With r²SCAN, we obtain for orthorhombic GaNd₂Ge₂ in No. 63 (remark: 4f moments left out) a total magnetic moment per atom of 0.00 μB/atom.

With r2SCAN+rVV10, we obtain for cubic ThRb₂I₆ in No. 225 a total magnetic moment per atom of 0.00 μB/atom.

With r²SCAN, we obtain for monoclinic Ti₄N₅ in No. 12 a total magnetic moment per atom of 0.00 μB/atom.

Calculations on orthorhombic VLiSiO₄ in No. 74 with r2SCAN+U yield a total magnetic moment per atom of 0.00 μB/atom.